| Compound | Symmetry | System | Functional | Remark | Result | experiment |
|---|---|---|---|---|---|---|
| CuAlSTe | Cc, No. 9 | (010) surface, 15.9 Å thin film | DFT-HSE06 | - | calculated direct band gap 2.411 eV | - |
| SrCaTe₄ | P4/nbm, No. 125 | (100) surface, 13.7 Å thin film | DFT-HSE06 | - | calculated direct band gap 1.751 eV | - |
| Fr₃KCl₄ | Cmmm, No. 65 | - | DFT-HSE06 | - | polycrystalline shear modulus in the Voigt-Reuss-Hill approximation 6.32 GPa; E_VRH 16.35 GPa; ν_VRH 0.293; speed of sound (longitudinal, polycrystalline) 2.291 km/s; shear sound speed (polycrystalline) 1.239 km/s; Debye temperature Θ_D from the average sound velocity 117.7 K | - |
| Na3LuCl6 | R-3 | (10-10) surface, 8.1 Å film | BLYP+D3 | - | electron affinity χ 1.83 eV | - |
| ScInO₃ | R3, No. 146 | neutral O vacancy (site 2 of 2), calculated in a cell of 40 atoms | DFT-HSE06 | - | calculated largest energy gap near the Fermi level 3.378 eV; calculated gap between the highest occupied and lowest unoccupied levels 3.378 eV | - |
| Ba2Ga3Al4Ge | P-4m2 | neutral Ga interstitial, 40-atom cell | HSE03 | - | N(E) within ~0.4 eV of E_F 0.257 states/eV per atom | - |
| Ca2Ir3Si | R-3m | - | BEEF-vdW | - | N(E) within ~0.4 eV of E_F 0.656 states/eV per atom | - |
| PtNi₅ | P4/mmm, No. 123 | (110) surface, 3.6 Å thin film | DFT-HSE06 | - | calculated energy band gap 0.00 eV | - |
| MgAg₂SnS₄ | P4̄2m, No. 111 | Pb substitutional on Ag, 1 of 8 replaced | DFT-r2SCAN | - | lattice constant a 5.665 angstrom; c 6.126 angstrom; average bond length at the dopant site (4 nearest neighbors) 2.810 angstrom; ΔV_atom/V_atom 2.951 % | - |
| YMoO₃ | Pnma, No. 62 | (100) surface, 5.9 Å thin film | DFT-r2SCAN | not the ground state; doubtful: the cell's symmetry or starting geometry may have kept it from a lower structure | ionisation energy 3.98 eV | - |
| Y₅S₆ | C2/m, No. 12 | neutral H interstitial, 33-atom supercell, S-rich conditions | PET-MAD-S 1.6 (machine-learned potential) | - | energy of formation 0.14 eV | - |
| Ti₂VCN₂ | I4/mmm, No. 139 | - | DFT-r2SCAN | - | lattice constant a 2.960 angstrom; c 12.79 angstrom | - |
| SrLaAg₁₀ | Pmmm, No. 47 | Zn substitutional on Ag (site 2 of 5), 1 of 20 replaced | PET-OMAD-S (machine-learned potential) | - | energy of substitution -0.18 eV | - |
| zinc telluride (ZnTe) | P6₃mc, No. 186 | (101̄0) surface, 7.4 Å thin film | DFT-PBEsol | - | ionisation energy 5.17 eV | ZnTe (cubic): ionisation energy = 5.76 eV (298 K, photoelectric threshold) |
| Pb7S2Se2Te3 | C2/m | neutral Te vacancy (site 2 of 2), 42-atom cell | DFT-r2SCAN | - | average displacement of first-nearest-neighbor atoms away from the defect site -0.147 angstrom; maximum host-atom displacement Δr_max 0.157 angstrom | - |
| Ti2NbSi6 | C222 | As substituting for Si (14-fold site), 1 in 24 | DFT-r2SCAN | - | energy of substitution -0.19 eV | - |